Calculated properties

Crystal & Space group & Case & Functional & Remark & Result \\
\hline
Ge$_{2}$STe & I-42d & - & r²SCAN & - & density of states within about 0.2 eV of the Fermi level 0.369 states/eV per atom \\
Ni$_{2}$Ge & P-62m & +1% biaxial strain parallel to (0001) & PBEsol & - & density of states within about 0.2 eV of the Fermi level 0.446 states/eV per atom; energy relative to the unstrained cell 1.860 meV/atom; mean in-plane stress, positive in tension 2.034 GPa \\
W$_{3}$Pd$_{2}$ & I4/mmm & +3% biaxial strain parallel to (110) & AM05 & - & density of states within about 0.2 eV of the Fermi level 0.771 states/eV per atom \\
ZnInBiTe & R3m & - & LDA & - & density of states within about 0.2 eV of the Fermi level 0.033 states/eV per atom \\
LaNi$_{2}$Ga & P6$_{3}$/mmc & - & HISS & - & density of states within about 0.2 eV of the Fermi level 0.513 states/eV per atom \\
Mg4GaSn5 & P4/mmm & +1% uniaxial strain along [110] & r²SCAN & - & density of states within about 0.2 eV of the Fermi level 0.406 states/eV per atom; energy relative to the unstrained cell 0.214 meV/atom; uniaxial stress, positive in tension 0.253 GPa \\
TaCoNiPt & F-43m & - & HSE06 & - & density of states within about 0.2 eV of the Fermi level 0.445 states/eV per atom; mean Fermi velocity 3.763 10⁵ m/s \\
CrPt$_{5}$ & P4/mmm & -0.5% biaxial strain parallel to (001) & LDA & - & density of states within about 0.2 eV of the Fermi level 1.253 states/eV per atom; largest spin moment on one atom 0.000 μB \\
Pt$_{4}$Ru$_{5}$ & I4/mmm & - & mBEEF & doubtful: the k-mesh, or the interpolation on it, may be too coarse & density of states within about 0.2 eV of the Fermi level 1.126 states/eV per atom \\
CaGe$_{2}$P$_{2}$ & R-3m & +0.8% biaxial strain parallel to (0001) & r²SCAN & - & density of states within about 0.2 eV of the Fermi level 0.061 states/eV per atom; energy relative to the unstrained cell 1.164 meV/atom; mean in-plane stress, positive in tension 1.246 GPa \\
Rb & I4$_{1}$/amd & - & LDA & - & density of states within about 0.2 eV of the Fermi level 0.821 states/eV per atom; mean Fermi velocity 6.575 10⁵ m/s; energy relative to the bcc structure 59.20 meV/atom \\
CaScMn2Ge2 & P-3m1 & - & optB86b-vdW+SOC & - & density of states within about 0.2 eV of the Fermi level 0.791 states/eV per atom; largest spin moment on one atom 3.177 μB; largest orbital moment on one atom, in size 0.041 μB \\
TaCrIrNi & Pmmm & - & HSE03 & - & density of states within about 0.2 eV of the Fermi level 0.460 states/eV per atom; spin polarisation near the Fermi level -32.86 %; largest spin moment on one atom 2.780 μB \\
CrW3C2N2 & P3m1 & - & PBEsol & - & density of states within about 0.2 eV of the Fermi level 0.338 states/eV per atom; shear modulus (Hill average) 266.4 GPa; Young's modulus (Hill average) 651.2 GPa; elastic constant C11 699.0 GPa; elastic constant C12 195.6 GPa; elastic constant C13 221.2 GPa \\
Cr$_{8}$Ir & I4/mmm & uniaxially strained by +1.5% along [001] & PBEsol & - & density of states within about 0.2 eV of the Fermi level 1.049 states/eV per atom; energy relative to the unstrained cell 3.259 meV/atom; uniaxial stress, positive in tension 5.804 GPa \\
PdAu & R-3m & +1.5% biaxial strain parallel to (11-20) & r²SCAN & - & density of states within about 0.2 eV of the Fermi level 0.618 states/eV per atom; mean Fermi velocity 5.287 10⁵ m/s; energy relative to the unstrained cell 5.283 meV/atom; mean in-plane stress, positive in tension 3.379 GPa \\
1T-HfTe2 & P-3m1 & - & r2SCAN+rVV10 & - & density of states within about 0.2 eV of the Fermi level 0.166 states/eV per atom; mean Fermi velocity 3.700 10⁵ m/s \\
MnFeGe & P63/mmc & at 9 GPa & r²SCAN & - & density of states within about 0.2 eV of the Fermi level 1.066 states/eV per atom; spin polarisation near the Fermi level -68.92 %; largest spin moment on one atom 3.370 μB \\
Nb7Mn & I4/mmm & - & HSEsol & - & density of states within about 0.2 eV of the Fermi level 0.807 states/eV per atom \\
inverse perovskite Sc$_{3}$InN & - & - & LDA & - & density of states within about 0.2 eV of the Fermi level 0.477 states/eV per atom \\
PtAlIn & P4/nmm & - & r2SCAN-L & - & density of states within about 0.2 eV of the Fermi level 0.386 states/eV per atom \\
Hf$_{5}$Te$_{4}$ & I4/m & +1.5% [001]/[100] shear strain & LDA (VWN) & - & density of states within about 0.2 eV of the Fermi level 0.561 states/eV per atom \\
Co$_{4}$CuAl$_{5}$ & R-3m & +3% biaxial strain parallel to (0001) & PBEsol & - & density of states within about 0.2 eV of the Fermi level 0.602 states/eV per atom; energy relative to the unstrained cell 24.77 meV/atom; mean in-plane stress, positive in tension 10.83 GPa \\
Ba2AgAuIn & Imm2 & - & r²SCAN & - & density of states within about 0.2 eV of the Fermi level 0.651 states/eV per atom \\
ScPt6Zn & P4/mmm & - & HSEsol & - & density of states within about 0.2 eV of the Fermi level 0.559 states/eV per atom; shear modulus (Hill average) 98.54 GPa; Young's modulus (Hill average) 261.0 GPa; elastic constant C11 340.2 GPa; elastic constant C12 195.7 GPa; elastic constant C13 205.4 GPa \\
Sc$_{2}$SiSe & R-3m & fixed Sc$_{2}$SiS cell & SCAN+rVV10 & - & density of states within about 0.2 eV of the Fermi level 0.220 states/eV per atom; mean Fermi velocity 5.552 10⁵ m/s \\
Cu3Au-type TiPt$_{3}$ & - & uniaxial [110] strain of -3%, laterally clamped & WC & doubtful & density of states within about 0.2 eV of the Fermi level 0.474 states/eV per atom; mean Fermi velocity 2.475 10⁵ m/s \\
Ce$_{2}$O$_{2}$S & P-3m1 & - & PBEsol & doubtful & density of states within about 0.2 eV of the Fermi level 2.468 states/eV per atom \\
La2Fe2Al2C & C2/m & - & r²SCAN & - & density of states within about 0.2 eV of the Fermi level 0.605 states/eV per atom \\
Lu$_{2}$BiO$_{2}$ & I4/mmm & under 2.5 GPa & OFR2 & - & density of states within about 0.2 eV of the Fermi level 0.110 states/eV per atom \\
Ca3ZnO & Pm-3m & - & r2SCAN+SOC & - & density of states within about 0.2 eV of the Fermi level 0.558 states/eV per atom \\
HfFeAl$_{5}$ & P4/mmm & - & PBEsol & doubtful: the average over energy may be far from the value at the Fermi level itself, and can even change the other way & density of states within about 0.2 eV of the Fermi level 0.393 states/eV per atom \\